Computed values

| Crystal | Space group | Theory | Energy relative to the anatase structure [meV/atom] |
|---|---|---|---|
| rutile TiO2 | P42/mnm | Buckingham (force field) | -101.1 |